First-principles data

With transition-state theory with Eckart tunneling on ωB97M-V//ωB97X-D3(BJ), we obtain for the gas-phase reaction RuO4 + cyclo[NHSiH2NHSiH2] → RuO3(cyclo[NSiH2NHSiH2])(OH) (second reactant: a molecular model of a silazane ring of two Si; surface modeled: silicon nitride) (remark: not checked against measurements; a structure keeps a stray imaginary mode; spin-contaminated) a log10 of the high-pressure-limit rate constant (cm³ molecule⁻¹ s⁻¹) at 100 °C of -33.2, a log10 of the high-pressure-limit rate constant (cm³ molecule⁻¹ s⁻¹) at 200 °C of -29.2, a log10 of the high-pressure-limit rate constant (cm³ molecule⁻¹ s⁻¹) at 300 °C of -26.5 and a log10 of the high-pressure-limit rate constant (cm³ molecule⁻¹ s⁻¹) at 400 °C of -24.6. With transition-state theory with Eckart tunneling on PBE0-D3(BJ)//ωB97X-D3(BJ), we obtain for the gas-phase reaction MoH2Cp2 + cyclo[OSiH2OSiH2OSiH2] → MoH(OSiH2OSiH2OSiH3)Cp2 (second reactant: a molecular model of a siloxane ring of three Si; surface modeled: silica) (remark: not checked against measurements; part of the path wasn't followed, so the barrier may be higher) a log10 of the high-pressure-limit rate constant (cm³ molecule⁻¹ s⁻¹) at 100 °C of -42.0, a log10 of the high-pressure-limit rate constant (cm³ molecule⁻¹ s⁻¹) at 200 °C of -36.3, a log10 of the high-pressure-limit rate constant (cm³ molecule⁻¹ s⁻¹) at 300 °C of -32.5 and a log10 of the high-pressure-limit rate constant (cm³ molecule⁻¹ s⁻¹) at 400 °C of -29.9. Calculations on the gas-phase ligand exchange MoO2F2 + SiH3N(CH3)2 → MoO2(N(CH3)2)F + SiH3F with transition-state theory with Eckart tunneling on ωB97M-V//ωB97X-D3(BJ) (remark: not checked against measurements; overstated, as the saddle lies below the reactants) yield a log10 of the high-pressure-limit rate constant (cm³ molecule⁻¹ s⁻¹) at 100 °C of -12.6, a log10 of the high-pressure-limit rate constant (cm³ molecule⁻¹ s⁻¹) at 200 °C of -13.3, a log10 of the high-pressure-limit rate constant (cm³ molecule⁻¹ s⁻¹) at 300 °C of -13.7 and a log10 of the high-pressure-limit rate constant (cm³ molecule⁻¹ s⁻¹) at 400 °C of -14.0. With transition-state theory with Eckart tunneling on r2SCAN-D4//ωB97X-D3(BJ), we obtain for gas-phase ligand exchange between Rh(CH₂CHCH₂)₃ and SiCl₄ to form Rh(CH₂CHCH₂)₂Cl and SiCl₃CH₂CHCH₂ (remark: not checked against measurements; part of the path wasn't followed, so the barrier may be higher) a log10 of the high-pressure-limit rate constant (cm³ molecule⁻¹ s⁻¹) at 100 °C of -30.4, a log10 of the high-pressure-limit rate constant (cm³ molecule⁻¹ s⁻¹) at 200 °C of -27.3, a log10 of the high-pressure-limit rate constant (cm³ molecule⁻¹ s⁻¹) at 300 °C of -25.2 and a log10 of the high-pressure-limit rate constant (cm³ molecule⁻¹ s⁻¹) at 400 °C of -23.7. Calculations on gas-phase ligand exchange between SiH₃N(CH₃)₂ and SiCl₄ to form SiH₂ClN(CH₃)₂ and SiHCl₃ with transition-state theory with Eckart tunneling on ωB97M-V//ωB97X-D3(BJ) (remark: not checked against measurements) yield a log10 of the high-pressure-limit rate constant (cm³ molecule⁻¹ s⁻¹) at 100 °C of -35.2, a log10 of the high-pressure-limit rate constant (cm³ molecule⁻¹ s⁻¹) at 200 °C of -31.0, a log10 of the high-pressure-limit rate constant (cm³ molecule⁻¹ s⁻¹) at 300 °C of -28.2 and a log10 of the high-pressure-limit rate constant (cm³ molecule⁻¹ s⁻¹) at 400 °C of -26.3. Calculations on the gas-phase reaction MoCl5 + Si(OH)2(OSiH3)2 → Mo(OSi(OH)(OSiH3)2)Cl4 + HCl (second reactant: a molecular model of a geminal silanol; surface modeled: silica) with transition-state theory with Eckart tunneling on r2SCAN-D4//ωB97X-D3(BJ) (remark: not checked against measurements) yield a log10 of the high-pressure-limit rate constant (cm³ molecule⁻¹ s⁻¹) at 100 °C of -15.6, a log10 of the high-pressure-limit rate constant (cm³ molecule⁻¹ s⁻¹) at 200 °C of -15.9, a log10 of the high-pressure-limit rate constant (cm³ molecule⁻¹ s⁻¹) at 300 °C of -16.0 and a log10 of the high-pressure-limit rate constant (cm³ molecule⁻¹ s⁻¹) at 400 °C of -16.1. With transition-state theory with Eckart tunneling on r2SCAN-D4//ωB97X-D3(BJ), we obtain for the gas-phase silylation CoCl2 + SiH4 → Co(SiH3)Cl + HCl (remark: not checked against measurements) a log10 of the high-pressure-limit rate constant (cm³ molecule⁻¹ s⁻¹) at 100 °C of -29.2, a log10 of the high-pressure-limit rate constant (cm³ molecule⁻¹ s⁻¹) at 200 °C of -24.7, a log10 of the high-pressure-limit rate constant (cm³ molecule⁻¹ s⁻¹) at 300 °C of -21.9 and a log10 of the high-pressure-limit rate constant (cm³ molecule⁻¹ s⁻¹) at 400 °C of -19.9. With transition-state theory with Eckart tunneling on PBE0-D3(BJ)//ωB97X-D3(BJ), we obtain for the gas-phase reaction WF6 + SiH3OSiOSiH3 → W(SiF(OSiH3)2)F5 (second reactant: a molecular model of a twofold Si, which is a silylene; surface modeled: silica) (remark: not checked against measurements) a log10 of the high-pressure-limit rate constant (cm³ molecule⁻¹ s⁻¹) at 100 °C of -15.1, a log10 of the high-pressure-limit rate constant (cm³ molecule⁻¹ s⁻¹) at 200 °C of -15.1, a log10 of the high-pressure-limit rate constant (cm³ molecule⁻¹ s⁻¹) at 300 °C of -15.1 and a log10 of the high-pressure-limit rate constant (cm³ molecule⁻¹ s⁻¹) at 400 °C of -15.1.